| Compound | Symmetry | Method | Volume [Å³/atom] |
|---|---|---|---|
| La₇BiNi₈O₁₆(O₂)₈ | P1, #1 | r2SCAN+U | 12.8 |
| Hf₅Ge₃B | P6₃/mcm, #193 | GGA-PBEsol | 16.9 |